Calculated properties

With PET-OMat-S (machine-learned potential), we obtain for Hf4AlC2As in P-6m2 an elastic modulus C44 of 108.9 GPa, a polycrystalline Poisson's ratio ν (Hill average) of 0.234, a polycrystalline P-wave velocity of 5.087 km/s, an aggregate shear-wave velocity VS of 2.997 km/s and a θD from elastic constants of 389.6 K. Calculations on MoIrCo3Ni3 in P-4m2 with MACE-MPA-0 (machine-learned potential) yield an elastic modulus C44 of 141.7 GPa, a polycrystalline Poisson's ratio ν (Hill average) of 0.283, a polycrystalline P-wave velocity of 5.687 km/s, an aggregate shear-wave velocity VS of 3.130 km/s and a θD from elastic constants of 456.1 K. With PET-OMat-S (machine-learned potential), we obtain for Fe5Al4Si in P4/mmm, #123 an elastic modulus C44 of 134.2 GPa, a polycrystalline Poisson's ratio ν (Hill average) of 0.273, a polycrystalline P-wave velocity of 7.118 km/s, an aggregate shear-wave velocity VS of 3.980 km/s and a θD from elastic constants of 583.2 K. With PET-OMat-S (machine-learned potential), we obtain for Li2MgGeTe4 in I-4, #82 an elastic modulus C44 of 15.68 GPa, a polycrystalline Poisson's ratio ν (Hill average) of 0.305, a polycrystalline P-wave velocity of 3.113 km/s, an aggregate shear-wave velocity VS of 1.649 km/s and a θD from elastic constants of 172.6 K. With SevenNet-l3i5 (machine-learned potential), we obtain for Ba2AgLiTe2F2 in P-4m2, #115 an elastic modulus C44 of 18.46 GPa, a polycrystalline Poisson's ratio ν (Hill average) of 0.313, a polycrystalline P-wave velocity of 3.309 km/s, an aggregate shear-wave velocity VS of 1.728 km/s and a θD from elastic constants of 195.2 K. Calculations on RbNaGeF6 in P312, #149 with PET-MAD-S 1.6 (machine-learned potential) yield an elastic modulus C44 of 14.17 GPa, a polycrystalline Poisson's ratio ν (Hill average) of 0.314, a polycrystalline P-wave velocity of 3.616 km/s, an aggregate shear-wave velocity VS of 1.885 km/s and a θD from elastic constants of 242.7 K. With MACE-MPA-0 (machine-learned potential), we obtain for Sc5Mn4Pd in P4/mmm, #123 an elastic modulus C44 of 45.64 GPa, a polycrystalline Poisson's ratio ν (Hill average) of 0.268, a polycrystalline P-wave velocity of 4.577 km/s, an aggregate shear-wave velocity VS of 2.577 km/s and a θD from elastic constants of 328.3 K. With MACE-MPA-0 (machine-learned potential), we obtain for Y3MnAl3Pb2 in P-62m, #189 an elastic modulus C44 of 56.91 GPa, a polycrystalline Poisson's ratio ν (Hill average) of 0.263, a polycrystalline P-wave velocity of 4.267 km/s, an aggregate shear-wave velocity VS of 2.418 km/s and a θD from elastic constants of 282.6 K.